crystal	space group	method	result
WMoTe2Se2	P3m1	r2SCAN+rVV10	rms displacement at 298 K (W, c) 0.066 Å; rms displacement at 298 K (W, perpendicular to c) 0.072 Å; rms displacement at 298 K (Mo, c) 0.069 Å; rms displacement at 298 K (Mo, perpendicular to c) 0.072 Å; rms displacement at 298 K (Te, c) 0.074 Å; rms displacement at 298 K (Te, perpendicular to c) 0.077 Å
FeSSe	No. 31	r2SCAN meta-GGA	rms displacement at 298 K (S, a) 0.061 Å; rms displacement at 298 K (S, b) 0.057 Å; rms displacement at 298 K (S, c) 0.060 Å